{"compound": "monoclinic HfZrNiS4", "space_group": "Cm", "system": "under biaxial strain of +2% in the (001) plane", "method": "DFT-PBEsol", "lowest Γ-point phonon frequency excluding acoustic modes (imaginary reported as negative) [cm^-1]": 98.60}
{"compound": "tetragonal ordered Hf0.5Zr0.5TiP", "space_group": "I4mm", "method": "DFT-r2SCAN", "atomic volume [Å³/atom]": 16.2}
{"compound": "triclinic MoN2F4", "space_group": "P-1", "system": "uniaxial strain ∥ [100]: +0.8%", "method": "r2SCAN+rVV10", "atomic volume [Å³/atom]": 15.7}
{"compound": "cubic Pb2AlTaO6", "space_group": "Fm-3m", "method": "DFT (LDA)", "lowest Γ-point phonon frequency excluding acoustic modes (imaginary reported as negative) [cm^-1]": -36.19}